Calculations on HfTlAlP$_{2}$ in P$\bar{4}$m2, no. 115 with PBEsol yield a lowest optical-branch frequency at the BZ center (negative for an imaginary mode) of 43.18 cm⁻¹.
With PBE+D2, we obtain for In2PI in P-6m2 (at 1 GPa) (remark: doubtful) a m$_{e}$* of 1.40 mₑ.
With r2SCAN, we obtain for InScAlN3 in P3m1 a m$_{e}$* of 0.57 mₑ.
Calculations on FeNiB$_{2}$ in Pmn2$_{1}$, no. 31 (+1% biaxial strain in the (001) plane) with PBEsol yield a unit cell dimension a of 3.101 Å, a unit-cell parameter b of 5.147 Å, a c lattice constant of 3.900 Å, a density ρ of 7.264 g cm⁻³, a ⟨d$_{NN}$⟩ of 1.960 Å and a shortest Ni–X distance (X in the first shell) of 2.095 Å.
With r2SCAN, we obtain for CsO3Cl in R3m (on the lattice of RbO3Cl) a computed E$_{g}$ (direct) of 5.509 eV.
Calculations on Mn$_{2}$PI in Cm, no. 8 (-2% uniaxial strain along [100]) with PBE yield a largest single-site spin moment (m$_{max}$) of 3.710 Bohr magnetons, a strain energy per atom of 2.198 meV per atom and a σ$_{uniaxial}$ (tensile > 0) of -1.627 GPa.
Calculations on AgCu2Sb in F-43m with r2SCAN yield an electronic DOS in a window of about ±0.2 eV centered on the Fermi energy of 0.282 states/eV per atom and a Fermi velocity averaged over the Fermi surface of 6.490 10⁵ m/s.
Calculations on Ti2NbPt in Fm-3m with PBE yield a lowest optical-branch frequency at the BZ center (negative for an imaginary mode) of 159.4 cm⁻¹.
Calculations on Ni$_{2}$Cu in Fm$\bar{3}$m, no. 225 (at 20 GPa) with PW91 yield a magnetization M of 0.31 μ_B/atom.
Calculations on ordered Sc$_{0.25}$Ga$_{0.25}$Al$_{0.5}$N in Pm, no. 6 with BLYP yield a m$_{e}$* of 0.32 mₑ.
With PBE, we obtain for IrRhNiAl$_{3}$ in P3m1, no. 156 an electronic DOS in a window of about ±0.2 eV centered on the Fermi energy of 0.532 states/eV per atom.
With r2SCAN, we obtain for V$_{2}$H in I4$_{1}$/amd, no. 141 (-2% biaxial strain in the (001) plane) an average volume per atom of 9.3 Å^3/atom.
Calculations on ordered Sn$_{0.25}$Si$_{0.25}$Ge$_{0.5}$ in R3m, no. 160 (-3% biaxial strain in the (0001) plane, other dimensions held) with PBE yield an electronic DOS in a window of about ±0.2 eV centered on the Fermi energy of 0.085 states/eV per atom, a strain energy per atom of 21.98 meV per atom and a mean biaxial stress (tension positive) of -4.712 GPa.
With PBEsol, we obtain for a 2D sheet of GaS a unit cell dimension a of 3.572 Å, a ⟨d$_{NN}$⟩ of 2.331 Å, a height difference Δz between the highest and lowest atoms of 4.606 Å, a shortest Ga–X distance (X in the first shell) of 2.331 Å and a maximum distance from Ga to its first-shell neighbors of 2.433 Å.
With HSE06@PBE, we obtain for Al$_{3}$PAs$_{2}$ in Imm2, no. 44 a computed electronic band gap of 2.08 eV.
Calculations on Ni$_{4}$Cd$_{3}$Si$_{3}$ in Pm, no. 6 (+1.6% biaxial strain in the (100) plane) with PBEsol yield a unit cell dimension a of 5.379 Å, a unit-cell parameter b of 3.948 Å, a c lattice constant of 6.927 Å, a density ρ of 7.409 g cm⁻³, a ⟨d$_{NN}$⟩ of 2.405 Å and a shortest Cd–X distance (X in the first shell) of 2.595 Å.